At the HSE level, Ir on Al's site in YAG (Y3Al5O12) in Ia-3d (on the 16a site with 6 O neighbours at a mean 1.92 Å) (remark: spin-orbit coupling matters here, and is left out; less sure for a partly filled d or f shell; the carriers may be the host's own; a charge may not be stable; the host's gap may be too narrow) shows a (3+/2+) defect level above the top of the valence band of 0.35 eV, a (3+/2+) defect level below the bottom of the conduction band of 5.93 eV, a (2-/4-) defect level above the top of the valence band of 5.86 eV and a (2-/4-) defect level below the bottom of the conduction band of 0.42 eV.
At the r²SCAN level, Ti substituting for In in cubic Al$_3$As$_4$In in #215 (an ordered alloy) shows a shortest Ti–As separation, defect charge +1 of 2.49 Å, a titanium displacement from the lattice site in the +1 charge state of 0.01 Å, a shortest Ti–As separation, defect charge 0 of 2.53 Å, a titanium displacement from the lattice site in the 0 charge state of 0.01 Å, a shortest Ti–As separation, defect charge -1 of 2.56 Å and a titanium displacement from the lattice site in the -1 charge state of 0.00 Å.
At the r2SCAN+rVV10 level, the H-decorated V_S near the interface between amorphous HfO$_2$ and monolayer WS$_2$ (1.5 Å into the monolayer WS2 from interface 1) (remark: one site in one model; the passivant doesn't stay bonded at the defect; its depth differs with its charge; not checked against measurements) shows a binding energy (positive if bound) relative to interstitial H 0.4 Å into the monolayer WS2 (Fermi level at the VBM of monolayer WS2) of 0.11 eV, a binding energy (positive if bound) relative to interstitial H 0.4 Å into the monolayer WS2 (Fermi level at mid-gap of monolayer WS2) of 0.11 eV and a binding energy (positive if bound) relative to interstitial H 0.4 Å into the monolayer WS2 (Fermi level at the CBM of monolayer WS2) of 0.33 eV.
According to r²SCAN, an O atom (neighbours In at 2.09 Å (which has 6 O), In at 2.11 Å (3 O), In at 2.12 Å (5 O); 3.29 Å from the defect) at an O vacancy holding one H (charge 0; as H on metal; the missing O was bonded to 1 In and 2 Zn; nearest metals Zn at 1.6 Å, Zn at 2.0 Å, In at 2.1 Å, Zn at 3.8 Å and In at 4.0 Å) in low-density amorphous InGaZnO$_4$ (5.24 g/cm³) (remark: a learned potential made the glass; it may ionize in a larger cell; this form is never the stable one in HSE06) has a s contribution to the local spin moment in the PAW sphere of 0.010 electrons and a p spin population ρ$_p$ inside the atom's PAW sphere of 0.049 electrons.
According to DD-RSH-CAM + a hydrogenic model with r2SCAN's band mass, Sc substituting for Sn in α-OSn in #129 (remark: an unsure finite-size correction; less sure for a partly filled d or f shell; the host's gap may be too wide; this method missed its lab check) has a (+/0) defect level above the top of the valence band of 0.55 eV.
According to PBEsol on r2SCAN+rVV10 geometries, a shorted capacitor of polar (Pca21) Hf0.5Zr0.5O2 (001) between N-ended TiN(111) electrodes (8 cation planes thick, ordered alloy, rock-salt TiN strained to fit the film, abrupt single-domain model, polarization counted from cubic fluorite, with 1/2 H added for each outermost cation at its top interface) (remark: not checked against measurements; an electrode reconstructed) has a Φ$_{Bn}$(P↑) − Φ$_{Bn}$(P↓), averaged over both interfaces of 0.11 eV and an energy asymmetry between the polar states, E(P$_{up}$) − E(P$_{down}$) of 0.36 J/m^2.
According to rev-vdW-DF2//r2SCAN+rVV10, the etch step (*F)(*SbH)GaF2 → the surface without it + GaF3(g) (GaF3 leaving; once the site has reacted with 3 HF) on clean GaSb(110) slab (1.58 nm² cell) (remark: not checked against measurements; no saddle was found) has an activation energy E$_a$ of 1.45 eV.
At the r2SCAN-D4//ωB97X-D3(BJ) level, the gas-phase ligand exchange SiH2I2 + Si(CH3)3(N(CH3)2) → SiHI2N(CH3)2 + SiH(CH3)3 (remark: not checked against measurements) shows an enthalpic barrier at 298 K from infinitely separated reactants along the singlet reaction path of 86.3 kJ/mol.